[optB88-vdW] SrZnSb2 in P4/nmm (remark: doubtful): density of states within about 0.4 eV of the Fermi level = 0.171 states/eV per atom
[r2SCAN+SOC] cubic perovskite BaMoO3 in Pm-3m, Te atom occupying a Mo lattice site, 1 in 8: density of states within about 0.4 eV of the Fermi level = 0.374 states/eV per atom
[HISS] Zr2TaWC4 in P2/m, Nb atom occupying a Ta lattice site, 1 in 4: density of states within about 0.4 eV of the Fermi level = 0.236 states/eV per atom
[PBEsol] Hf2Ir in Fd-3m, Sc atom occupying a Hf lattice site (6-fold site), 1 in 16: density of states within about 0.4 eV of the Fermi level = 0.898 states/eV per atom
[r2SCAN] CsCl-type RhIn in Pm-3m: density of states within about 0.4 eV of the Fermi level = 0.485 states/eV per atom
[HSE06] Ti2PBi in P63/mmc: density of states within about 0.4 eV of the Fermi level = 0.349 states/eV per atom
[LDA] Hf3Zr3CN5 in P3m1: density of states within about 0.4 eV of the Fermi level = 0.282 states/eV per atom
[r2SCAN+SOC] Pt5Al in P4/mmm, neutral Al-site vacancy, 54-atom cell: density of states within about 0.4 eV of the Fermi level = 0.927 states/eV per atom
[HISS] Y4AsSe3 in Pm-3m, neutral As-site vacancy, 32-atom cell: density of states within about 0.4 eV of the Fermi level = 0.429 states/eV per atom
[BEEF-vdW] CaRhBi in Pnma: density of states within about 0.4 eV of the Fermi level = 0.623 states/eV per atom
[WC] Cu6As2PS7 in Cc, middle pair: density of states within about 0.4 eV of the Fermi level = 0.333 states/eV per atom
[HSEsol] Nb3Ir in Pm-3n, Hf substituting for Ir, 1 in 8: density of states within about 0.4 eV of the Fermi level = 0.537 states/eV per atom
[HISS] Ti2ZnAl in P4/mmm, neutral Al-site vacancy, 32-atom cell: density of states within about 0.4 eV of the Fermi level = 0.635 states/eV per atom
[PBEsol] NbPd5Zn in P4/mmm, Li atom occupying a Zn lattice site, 1 in 4: density of states within about 0.4 eV of the Fermi level = 0.396 states/eV per atom
[mBEEF] TiPdTe4 in P-3m1: density of states within about 0.4 eV of the Fermi level = 0.584 states/eV per atom
[HSE06] CuPS in Pnma, neutral S antisite on the P site, 24-atom cell: density of states within about 0.4 eV of the Fermi level = 0.060 states/eV per atom
[SG4] Sr2Ca6RhAg in Fm-3m, Ba atom occupying a Sr lattice site, 1 in 8: density of states within about 0.4 eV of the Fermi level = 0.798 states/eV per atom
[vdW-DF3-opt1] Ti3RhPt2 in P4/mmm: density of states within about 0.4 eV of the Fermi level = 1.057 states/eV per atom
[r2SCAN-L] MgZrRh in Pnma: density of states within about 0.4 eV of the Fermi level = 0.627 states/eV per atom
[HSE06] CaIn2Bi in P4/mmm, neutral Ca vacancy, 32-atom cell (remark: doubtful): density of states within about 0.4 eV of the Fermi level = 0.405 states/eV per atom
[r2SCAN] Mg4ZrNb3N8 in R-3m, neutral Nb-site vacancy, 32-atom cell: density of states within about 0.4 eV of the Fermi level = 0.151 states/eV per atom
[r2SCAN] Na3AuIn2 in Fd-3m, neutral In antisite on the Au site, 24-atom cell: density of states within about 0.4 eV of the Fermi level = 0.330 states/eV per atom
[PBEsol] Sr2Pt3AuGa4 in C222: density of states within about 0.4 eV of the Fermi level = 0.484 states/eV per atom
[vdW-DF-C09] ε-Fe2N-type W2C: density of states within about 0.4 eV of the Fermi level = 0.551 states/eV per atom
[rev-vdW-DF2] HfSnTaSe6 in R3: density of states within about 0.4 eV of the Fermi level = 0.303 states/eV per atom, energy of mixing from Hf2TaSe6 and Sn2TaSe6 in the R-3 structure = 8.611 meV/atom
[PBEsol] CaCu8As4 in I4/m, neutral Cu-site vacancy (11-fold site), 26-atom cell (remark: doubtful: it relaxed to a cell whose proportions differ from the given one's by over 8%): density of states within about 0.4 eV of the Fermi level = 0.356 states/eV per atom
[TM] Sc2VIr5B2 in P4/mbm, Ru substituting for Ir (4-fold site), 1 in 20: density of states within about 0.4 eV of the Fermi level = 0.442 states/eV per atom, spin polarisation near the Fermi level = 30.43 %, largest spin moment on one atom = 0.950 μB
[PBEsol] NiAuIn4 in P4/mmm, neutral Au-site vacancy, 24-atom cell: density of states within about 0.4 eV of the Fermi level = 0.434 states/eV per atom
[r2SCAN+SOC] Sn2Si6C7Ge in R3m, neutral Sn-site vacancy (site 1 of 2), 48-atom cell: density of states within about 0.4 eV of the Fermi level = 0.140 states/eV per atom
[OFR2] Zr3PdZn2 in P4/mmm: density of states within about 0.4 eV of the Fermi level = 0.786 states/eV per atom
[HSE06] ordered Sn0.1875Si0.3125Ge0.5 in R3m: density of states within about 0.4 eV of the Fermi level = 0.023 states/eV per atom
[HISS] HfTi4C2N3 in R3m, Nb atom occupying a Ti lattice site (site 3 of 4), 1 in 16: density of states within about 0.4 eV of the Fermi level = 0.267 states/eV per atom